First-principles data

According to PBE+D4, antifluorite Rb2S [Fm-3m] (+2.25% uniaxial strain along [001]) has a strain energy per atom of 1.498 meV/atom and an applied uniaxial stress (σ > 0 for tension) of 0.566 GPa.

According to PBEsol, NiAgAl [I4mm] has an E_form of -0.26 eV per atom.

At the PET-MAD-S 1.6 (machine-learned potential) level, c-BN ((110) in-plane biaxial strain of -1%) shows a strain energy per atom of 3.683 meV/atom and a direction-averaged in-plane stress σip (positive for tension) of -10.19 GPa.

According to PBEsol, Ta2Si [P-3m1] has a density of electronic states g(E) within roughly 0.2 eV on either side of the Fermi level of 0.418 states/eV per atom, a ⟨vF⟩ of 4.746 10⁵ m/s, a polarization-averaged intraband plasma energy of 4.576 eV, a free-carrier plasma energy in the ab plane of 4.836 eV, an intraband plasma energy for polarisation parallel to the c axis of 4.007 eV and an orientationally averaged ρλ figure of merit of 14.69 10⁻¹⁶ Ω m².

In the lab, TiAl3 (I4/mmm) shows a density of 3.4 g/cm³. At the r²SCAN level, TiAl3 [P4/mmm] shows a unit-cell parameter a of 2.780 angstrom, a c-axis length of 8.356 angstrom, a calculated density of 3.312 g/cc and a mean distance to the closest neighbouring atom of 2.780 angstrom.

At the LDA level, LaCu2 [P6/mmm] (+2.4% uniaxial strain along [0001]) shows a computed band-gap energy of 0.00 eV.

According to B3LYP, Y3GaN4 [P-4m2] has a computed band-gap energy of 2.72 eV.

In the lab, unstrained ZnO (P63mc) shows an electron mass of 0.286 m_e (cyclotron mass at 117 meV photon energy, cyclotron resonance). At the AM05 level, ZnO (under biaxial strain of +2% in the (0001) plane, other dimensions fixed) shows an average electron effective mass of 0.14 m0.